crystal, system, theory, remark, result
F/Al(110) with 1.1 F atoms nm⁻² adsorbed on the originally clean surface, 0.90 nm² cell, r2SCAN+rVV10, from a provisional projection, mean F-Al ICOHP (added F bonded to 1 Al) -7.01 eV; mean F-Al bond order ICOBI (added F bonded to 1 Al) 0.60
"F-covered RuAl(110) at a coverage of 4.0 F atoms/nm², starting from the clean surface", 1.00 nm² cell, r2SCAN+rVV10, "a rebuilt layer, which a real surface needn't reach; from a provisional projection; r2SCAN+rVV10's magnetism here may be an artefact", "mean F-Al ICOHP (added F bonded to 2 Al, with at least one of those over 0.6 Å above it) -4.74 eV; mean F-Al bond order ICOBI (added F bonded to 2 Al, with at least one of those over 0.6 Å above it) 0.36"
"AlN(10-10), with one OH on each top Al and one H on each top N, after adsorbing 8.6 HF per nm²", 0.93 nm² cell, r2SCAN+rVV10, "a rebuilt layer, which a real surface needn't reach; from a provisional projection; the starting surface has a lower form", mean F-Al ICOHP (added F bonded to 2 Al) -4.02 eV; mean F-Al bond order ICOBI (added F bonded to 2 Al) 0.30
"fluorinated α-Al2O3(0001), with 15.3 bridging F per nm², after adsorbing 1.5 HF per nm²", 1.37 nm² cell, r2SCAN+rVV10, "a rebuilt layer, which a real surface needn't reach; from a provisional projection", "mean F-Al ICOHP (added F bonded to 3 Al, with at least one of those over 0.6 Å above it) -3.86 eV; mean F-Al bond order ICOBI (added F bonded to 3 Al, with at least one of those over 0.6 Å above it) 0.27"